We ran r2SCAN on YNiRhGe2 (P4/nmm) and found that its mean Bader atomic volume of yttrium is 15.0 Å3, its mean Bader atomic volume of rhodium is 18.7 Å3, its mean Bader atomic volume of nickel is 14.9 Å3 and its mean Bader atomic volume of germanium is 16.8 Å3.

When tetragonal AuInMg₂Se₄ (I4̄2m, #121) is calculated with r²SCAN+rVV10, the atomic volume is 26.5 Å3/atom.

We ran r2SCAN on orthorhombic GaSbV₆ (Amm2, #38) and found that its formation enthalpy is -0.20 eV/atom.

We ran HSE06 on orthorhombic CrCs₂FeS₄ (Fddd, #70) and found that its computed VBM–CBM gap is 1.91 eV.

When tetragonal Sn₁₀Y₁₁ (I4/mmm, #139) is calculated with r2SCAN, the modulus of rigidity (G) is 37.8 GPa, the E is 95.4 GPa, the Poisson's ratio σ is 0.26, the crystallographic density Dx is 6.21 g cm⁻³, the bulk modulus is 66.4 GPa and the Ranganathan–Ostoja-Starzewski anisotropy index is 0.14.

When Li3Y(BO3)2 (P21/c) is calculated with r2SCAN, the computed VBM–CBM gap is 5.83 eV.

When monoclinic Al₂Cu₂Ni (C2/c, #15) is calculated with r2SCAN, the interband imaginary permittivity ε″ at 3 eV is 16 and the interband imaginary permittivity ε″ at 5 eV is 9.3.

We ran r2SCAN on hexagonal AsNiSc (P6₃mc, #186) and found that its Re(ε) at 633 nm is 17 and its imaginary part of the dielectric constant at a wavelength of 633 nm is 22.

We ran r2SCAN on orthorhombic magnesium orthosilicate (Mg₂SiO₄) (Fddd, #70) and found that its 3p orbital population per Si atom (occupied states) is 0.9, its VBM-referenced center of mass of the occupied Si 3p partial DOS is -3.90 eV, its 2p orbital population per O atom (occupied states) is 5.3 and its VBM-referenced center of mass of the occupied O 2p partial DOS is -2.31 eV.

We ran r²SCAN with spin–orbit coupling on triclinic C₁₃H₈Cl₄N₂ (P1̄, #2) and found that its valence-band spin splitting Δv is 0.00 meV, its linear-in-k valence-band spin-splitting parameter is 0.00 eV Å, its SOC-induced conduction-band spin splitting is 0.00 meV and its CB spin-splitting coefficient α is 0.00 eV Å.

When monoclinic Cl₆CuMn₂Tl (C2/c, #15) is calculated with r²SCAN+U+rVV10, the Vzz(Tl) is -7.36 ×10²¹ V/m², the asymmetry parameter of the electric field gradient at Tl is 0.84, the Vzz(Cu) is 2.00 ×10²¹ V/m², the asymmetry parameter of the electric field gradient at Cu is 0.68, the magnitude of the Cu quadrupole coupling constant is 10.6 MHz and the highest ν_NQR(Cu) is 5.71 MHz.

When tetragonal Al₅TiV₄ (P4/mmm, #123) is calculated with r2SCAN, the bulk modulus is 115 GPa.

When monoclinic AlO₃V (P2₁/m, #11) is calculated with r²SCAN+U, the elastic stiffness C44 is 96.4 GPa, the elastic stiffness C55 is 38.4 GPa, the elastic stiffness C66 is 80.6 GPa, the elastic stiffness C15 is 7.2 GPa, the elastic stiffness C25 is 33.2 GPa and the elastic stiffness C35 is 31.3 GPa.

When rhombohedral Ag₃HfTe₈Y₃ (R3̄m, #166) is calculated with r²SCAN+rVV10, the elastic stiffness C11 is 84.1 GPa, the elastic stiffness C12 is 29.9 GPa, the elastic stiffness C13 is 34.0 GPa, the elastic stiffness C33 is 65.2 GPa, the elastic stiffness C44 is 9.9 GPa and the elastic stiffness C14 is -3.1 GPa.

When EuAuP (P63/mmc) is calculated with r2SCAN, the on-site magnetic moment m_Eu is 6.84 Bohr magnetons and the on-site magnetic moment m_P is -0.05 Bohr magnetons.

When cubic Fe₆GaN₂Ni (Fm3̄m, #225) is calculated with r2SCAN, the interband imaginary permittivity ε″ at 0.5 eV is 59, the interband imaginary permittivity ε″ at 0.75 eV is 43, the interband imaginary permittivity ε″ at 1 eV is 30, the interband imaginary permittivity ε″ at 1.25 eV is 18, the interband imaginary permittivity ε″ at 1.5 eV is 22 and the interband imaginary permittivity ε″ at 2 eV is 15.